Simulation summary

r2SCAN+rVV10 predicts that the (10-12) surface of Ti2SnO6 [P-31m] has a γ_surf of 1.27 J/m2.
r2SCAN meta-GGA gives a (107)-oriented surface of Ta₃Si₄ [I4/mmm, #139] a γ_surf of 2.06 J/m2.
r2SCAN meta-GGA predicts that the (10-10) surface of ZnTi4N3 [P63/mmc] has a γ_surf of 1.78 J/m2.
r2SCAN meta-GGA gives a (010)-oriented surface of NiCuAl [Cmcm, #63] (non-spin-polarized) a γ_surf of 1.85 J/m2.
r2SCAN meta-GGA predicts that a (112̄0)-oriented surface of Zr₃Ru₄In [R3̄m, #166] has a γ_surf of 2.17 J/m2.
r2SCAN meta-GGA gives the (100) surface of ZrCoBi [F-43m] (no spin) (remark: may be polar) a γ_surf of 1.88 J/m2.
r2SCAN meta-GGA gives the (001) surface of YZrPd6 [P4/mmm] a γ_surf of 1.65 J/m2.
r2SCAN+rVV10 predicts that a (120)-oriented surface of LaGaTe₂ [Pmc2₁, #26] has a γ_surf of 0.43 J/m2.
r2SCAN meta-GGA predicts that a (111)-oriented surface of L21 ScNi₂Ga (non-spin-polarized) has a γ_surf of 1.73 J/m2.
r2SCAN meta-GGA gives a (101̄3)-oriented surface of YPd₂Al [P6₃/mmc, #194] a γ_surf of 1.36 J/m2.
r2SCAN meta-GGA gives a (303̄1)-oriented surface of ScNi₅ [P6/mmm, #191] a γ_surf of 2.18 J/m2.
r2SCAN meta-GGA predicts that a (101̄1)-oriented surface of ThNi₅ [P6/mmm, #191] has a γ_surf of 2.19 J/m2.
r2SCAN meta-GGA predicts that the (01-1) surface of HoGa31O48 [P1] has a γ_surf of 1.47 J/m2.
r2SCAN meta-GGA predicts that a (011̄2)-oriented surface of BaGdO₃ [R3̄c, #167] has a γ_surf of 0.63 J/m2.
r2SCAN meta-GGA predicts that a (100)-oriented surface of SrNiGe [Pnma, #62] (non-spin-polarized) has a γ_surf of 0.86 J/m2.
r2SCAN meta-GGA predicts that a (303̄1)-oriented surface of NdPt₃Al₂ [P6/mmm, #191] has a γ_surf of 1.64 J/m2.
r2SCAN+rVV10 gives a (100)-oriented surface of ordered YMg₀.₇₅Zn₀.₂₅ [P4/mmm, #123] a γ_surf of 1.22 J/m2.
r2SCAN meta-GGA gives a (311)-oriented surface of Sc₅O₇ [C2/m, #12] a γ_surf of 1.06 J/m2.
r2SCAN meta-GGA predicts that a (110)-oriented surface of LaIr₅Si₂ [Immm, #71] has a γ_surf of 2.04 J/m2.
r2SCAN+rVV10 gives a (112)-oriented surface of famatinite Cu₃SbS₄ a γ_surf of 0.48 J/m2.
r2SCAN meta-GGA gives a (140)-oriented surface of perovskite zinc metagermanate [Pnma, #62] a γ_surf of 1.12 J/m2.
r2SCAN meta-GGA gives a (112̄3)-oriented surface of Nb₃O [R3̄c, #167] a γ_surf of 1.79 J/m2.
r2SCAN+rVV10 predicts that a (110)-oriented surface of chalcopyrite copper indium ditelluride has a γ_surf of 0.47 J/m2.
r2SCAN+rVV10 gives a (201)-oriented surface of CaTlBi₂ [P4/mmm, #123] a γ_surf of 0.57 J/m2.
r2SCAN meta-GGA predicts that a (0001)-oriented surface of CdZr₃N₂ [P6₃/mmc, #194] has a γ_surf of 1.56 J/m2.
r2SCAN meta-GGA gives a (101̄4)-oriented surface of CaSn(BO₃)₂ [R3̄, #148] a γ_surf of 0.94 J/m2.
r2SCAN meta-GGA predicts that a (331)-oriented surface of Heusler LiAg₂Sn [Fm3̄m, #225] has a γ_surf of 0.73 J/m2.
r2SCAN+rVV10 gives a (221)-oriented surface of La₅Pb₂As [Pbam, #55] (remark: perhaps lowered by a distortion) a γ_surf of 0.95 J/m2.
r2SCAN meta-GGA gives a (010)-oriented surface of BaMgF₄ (barium magnesium tetrafluoride) [Cmc2₁, #36] a γ_surf of 0.37 J/m2.
r2SCAN meta-GGA predicts that a (010)-oriented surface of AcTaO₄ [Cmc2₁, #36] has a γ_surf of 0.72 J/m2.
r2SCAN+rVV10 predicts that a (201)-oriented surface of AsTeSe₄ [C2/m, #12] has a γ_surf of 0.27 J/m2.
r2SCAN meta-GGA predicts that a (201)-oriented surface of CuPdS₂ [C2/m, #12] has a γ_surf of 0.29 J/m2.